Crystal & Space group & System & Functional & Result \\
\hline
Mg$_4$SSe$_3$ & Cm, no. 8 & Cm-type order, 42% pairs of dissimilar atoms & DFT-PBEsol & energy relative to the Pm order 0.980 meV/atom \\
MnFe2B2O6 & Pnnm & - & PBE+U & formation energy -2.24 eV per atom \\
LaZn$_2$ intermetallic & Imma, no. 74 & at a pressure of 2 GPa & DFT-r2SCAN & calculated band gap 0.00 eV \\
Pt$_3$Cu intermetallic & Pmmm, no. 47 & at a pressure of 10 GPa & DFT-PBE & density of states within about 0.2 eV of the Fermi level 1.334 states/eV per atom \\